[r2SCAN with HSE06's shift] amorphous Ge47Se53 (remark: a learned potential made the glass): optical constant n at 1550 nm = 3.315
[r2SCAN with HSE06's shift] amorphous Hf0.4Ba0.36Ti0.24O1.64 (remark: a learned potential made the glass): calculated E_Tauc = 4.86 eV, optical constant n at 633 nm = 1.981
[r2SCAN+rVV10] amorphous Zr0.59Y0.35Ti0.06O1.825 (remark: a learned potential made the glass): mass density (ρ) = 5.331 g/cm³, elastic modulus = 133 GPa, average cation coordination number = 6.49, average bond length = 2.190 Å, formation energy = -3.72 eV per atom
[r2SCAN+rVV10] amorphous La0.5Si0.5O1.75 (remark: a learned potential made the glass): mass density (ρ) = 4.709 g/cm³, elastic modulus = 75.6 GPa, average cation coordination number = 5.69, average bond length = 2.211 Å, formation energy = -3.43 eV per atom
[r2SCAN] amorphous As18Ge31S41Se10 (remark: a learned potential made the glass): ε(0) = 10.7
[r2SCAN+rVV10] amorphous B54Si46 oxynitride with 11% N (remark: a learned potential made the glass): mass density (ρ) = 2.100 g/cm³, elastic modulus = 51.0 GPa, average cation coordination number = 3.43, average bond length = 1.518 Å, formation energy = -2.50 eV per atom
[r2SCAN+rVV10] amorphous Al57Zr22Hf21 oxynitride with 29% N (remark: a learned potential made the glass): mass density (ρ) = 5.464 g/cm³, elastic modulus = 171 GPa, average cation coordination number = 5.15, average bond length = 1.997 Å, formation energy = -2.82 eV per atom
[HSE06] amorphous Si0.9Mg0.1O1.9 (remark: a learned potential made the glass): calculated band gap including tail states = 5.92 eV
[a learned potential] amorphous As10Se40Si5Te45: mass density (ρ) = 4.837 g/cm³, atomic number density = 29.75 atoms/nm³, mean number of nearest neighbours per atom = 2.294
[r2SCAN] amorphous Ta0.52Hf0.48O2.26 (remark: a learned potential made the glass): ε(0) = 19.5
[r2SCAN] amorphous Al0.56La0.3Hf0.14OxNy (N/(N+O) = 0.13) (remark: a learned potential made the glass): ε(0) = 14.9
[r2SCAN] amorphous C35H17O10Si38 (ρ = 1.880 g/cm³) (remark: a learned potential made the glass): ε(0) = 6.53
[r2SCAN] amorphous Sn0.58Ge0.28In0.14O1.93 (remark: a learned potential made the glass): ε(0) = 13.5
[r2SCAN with HSE06's shift] amorphous As33S16Sb28Se23 (remark: a learned potential made the glass): optical constant n at 1550 nm = 3.453
[r2SCAN with HSE06's shift] amorphous Hf0.88La0.12O1.94 (remark: a learned potential made the glass): calculated E_Tauc = 5.48 eV, optical constant n at 633 nm = 2.083
[r2SCAN with HSE06's shift] amorphous Sn0.54Hf0.26Ga0.2O1.9 (remark: a learned potential made the glass): optical constant n at 633 nm = 2.031
[HSE06] amorphous Ge18Sb9Te59.9Se13.1 (remark: a learned potential made the glass): calculated gap without tail states = 1.40 eV
[r2SCAN+rVV10] amorphous Si0.64Al0.31Ca0.05OxNy (N/(N+O) = 0.12) (remark: a learned potential made the glass): mass density (ρ) = 2.672 g/cm³, elastic modulus = 110 GPa, average cation coordination number = 4.20, average bond length = 1.755 Å, formation energy = -2.79 eV per atom
[r2SCAN+rVV10] amorphous Si38Te62 (remark: a learned potential made the glass): mass density (ρ) = 4.278 g/cm³, elastic modulus = 18.6 GPa, mean number of nearest neighbours = 2.77, average bond length = 2.519 Å, formation energy = 0.0179 eV per atom
[r2SCAN+rVV10] amorphous Si0.52Al0.28P0.2O1.96 (remark: a learned potential made the glass): mass density (ρ) = 2.318 g/cm³, elastic modulus = 65.1 GPa, average cation coordination number = 4.02, average bond length = 1.640 Å, formation energy = -2.88 eV per atom
[r2SCAN with HSE06's shift] amorphous Ag5Ge36Te59 (remark: a learned potential made the glass): optical constant n at 1550 nm = 4.653
[r2SCAN] melt-quenched amorphous 55.4SnO₂·25.6ZnO·16.4GeO₂·2.6In₂O₃ (remark: a learned potential made the glass): ε(0) = 13.7
[r2SCAN with HSE06's shift] amorphous Nb0.59Ti0.41O2.295 (remark: a learned potential made the glass): calculated E_Tauc = 4.13 eV, optical constant n at 633 nm = 2.277
[r2SCAN+rVV10] amorphous Ta0.72Hf0.2Ti0.08O2.36 (remark: a learned potential made the glass): mass density (ρ) = 7.476 g/cm³, elastic modulus = 92.1 GPa, average cation coordination number = 5.72, average bond length = 1.985 Å, formation energy = -3.15 eV per atom
[r2SCAN+rVV10] amorphous Hf0.45Ti0.37Al0.18O1.91 (remark: a learned potential made the glass): mass density (ρ) = 6.525 g/cm³, elastic modulus = 138 GPa, average cation coordination number = 5.78, average bond length = 2.011 Å, formation energy = -3.47 eV per atom
[r2SCAN] amorphous Si0.81Al0.19OxNy (N/(N+O) = 0.3) (remark: a learned potential made the glass): ε(0) = 6.03
[r2SCAN] amorphous Si0.47B0.27Al0.26OxNy (N/(N+O) = 0.16) (remark: a learned potential made the glass): ε(0) = 5.44
[r2SCAN+rVV10] amorphous Si0.37B0.35N0.28 (ρ = 2.415 g/cm³) (remark: a learned potential made the glass): elastic modulus = 156 GPa, mean number of nearest neighbours = 3.69, average bond length = 1.857 Å, formation energy = -0.320 eV per atom, pressure = 0.44 GPa
[r2SCAN+rVV10] amorphous Zr0.57Hf0.28La0.15O1.925 (remark: a learned potential made the glass): mass density (ρ) = 6.723 g/cm³, elastic modulus = 133 GPa, average cation coordination number = 6.61, average bond length = 2.189 Å, formation energy = -3.71 eV per atom
[r2SCAN] amorphous Sb17Se59Si24 (remark: a learned potential made the glass): ε(0) = 8.26
[r2SCAN with HSE06's shift] amorphous S12Se83Sn5 (remark: a learned potential made the glass): optical constant n at 1550 nm = 2.601
[r2SCAN with HSE06's shift] amorphous Al0.62Zn0.2Si0.18O1.49 (remark: a learned potential made the glass): calculated E_Tauc = 4.83 eV, optical constant n at 633 nm = 1.677